Simulation summary

## rhombohedral AlBiO$_3$, gap: HSE06
MPB, on r2SCAN with the gap of HSE06 results
min. wavelength for anomalous dispersion (negative β$_2$) in a waveguide: 622 nm

## Zr4TiO5 in P31m
r2SCAN+U results
calculated density: 6.58 g/cm^3
formation energy ΔE$_{cp}$ relative to the most competing phases: 48 meV per atom

## HfLi$_2$MgNb$_2$O$_{18}$W$_3$ in P1, #1
r²SCAN results
maximum longitudinal piezoelectric constant e$_{33}$: 4.59 C/m²
maximum longitudinal piezoelectric strain coefficient: 32.2 pC/N
g$_{33}$,max: 79.1 mV m/N
max. piezoelectric shear coefficient d$_{shear}$: 63.3 pC/N
d$_h$: 8.4 pC/N
maximum thickness-mode coupling k_t² for longitudinal bulk acoustic waves: 28.7 %

## Ca2BeH2F4 in I-42m, (102) surface
r2SCAN+rVV10 results
remark: perhaps lowered by a distortion
γ$_{surf}$: 0.82 J/m^2

## Ba5C24F8 in P-3
r2SCAN, from the optical spectrum results
Drude plasma frequency: 2.60 eV

## SrLaFe9Pt3InSb36 in P3, (11-20) surface, no spin
r²SCAN results
remark: may be polar
γ$_{surf}$: 0.98 J/m^2

## Cu$_2$GeS$_3$TeZn in Cm, #8
r²SCAN results
atomic volume: 20.5 Å^3/atom

## MgSnN$_2$ (magnesium tin nitride) in R$\bar{3}$m, #166
r2SCAN+rVV10 results
formation energy: -0.52 eV atom⁻¹